Simulation summary

| Formula | Symmetry | System | Method | Magnetic moment [μB/atom] |
|---|---|---|---|---|
| BaCoC2O6 | R-3m, rhombohedral | moments aligned ferromagnetically | DFT-PBEsol | 0.30 |